DFT results

r²SCAN+rVV10 run on Li3AuSn [R3m] finished: volume = 16 Å³ per atom
r²SCAN+rVV10 run on Pd3AuTl2Se [R-3m] finished: density = 12.11 g/cm³, energy above competing phases = 105 meV/atom, cohesive energy = 3.72 eV/atom, states at Fermi level = 0.37 per eV per atom
GW (G0W0@r²SCAN) run on thortveitite-type scandium digermanate [C2/m] finished: computed band gap = 7.1 eV
r²SCAN run on stannite-type CuZn2GaS4 finished: density = 4.27 g/cm³, energy above competing phases = 3 meV/atom, cohesive energy = 3.53 eV/atom